Computed values

| Compound | Symmetry | Method | Result |
|---|---|---|---|
| TiS | P4/nmm, no. 129 | r2SCAN meta-GGA | DOS within ~0.2 eV of E<sub>F</sub> 0.783 states/eV per atom; mean magnitude of the group velocity on the Fermi surface 3.882 10⁵ m/s; direction-averaged ω<sub>p</sub> 5.414 eV; Drude ħω_p (ab-plane component) 6.487 eV; Drude plasma energy ħω_p along the c axis 1.938 eV; direction-averaged resistivity scaling figure of merit (ρ<sub>0λ</sub>) 8.564 10⁻¹⁶ Ω m² |
| W2IrCu | Pmm2 | RPBE | DOS within ~0.2 eV of E<sub>F</sub> 0.639 states/eV per atom; mean magnitude of the group velocity on the Fermi surface 4.043 10⁵ m/s |